Formula & Symmetry & Method & ρλ product along the least favorable axis [×10⁻¹⁶ Ω m²] & Spin polarisation of the current [%] \\
\hline
Sr2MgNi16 & R3m, #160 & r2SCAN & 19.7 & 69 \\